When HfNb$_2$Ta$_6$ [P$\bar{3}$m1, trigonal] is calculated with PET-OMat-S (machine-learned potential), the heat of formation is 0.04 eV/atom.
When Co$_3$NbTi$_2$ [P4/mmm, tetragonal] is calculated with GAM (remark: doubtful: it includes the strain energy of another functional's geometry), the heat of formation is -0.10 eV/atom.